Calculations on Ru with SevenNet-l3i5 (machine-learned potential) yield a total energy with respect to the face-centered cubic phase of -96.93 meV atom⁻¹.
Calculations on Sn₃ZrS₈ [No. 166] (+1.6% uniaxial deformation along [0001], cell otherwise fixed) with DFT-PBE yield a lowest zone-center optical phonon frequency (negative if imaginary) of -32.04 cm-1.
With DFT-PBEsol, we obtain for BaK2S2 [P-3m1] a cell volume per atom of 31.7 A^3/atom.
With DFT-PBE, we obtain for Ni₁₃Y₃B₂ [No. 191] (+1% (0001) biaxial strain) a magnetic moment per atom of 0.07 Bohr magnetons per atom. In experiments on unstrained Ni13Y3B2 (phase not stated), the saturation moment per atom is 0.0139 μB (5 K, in 5 T, weak ferromagnetism).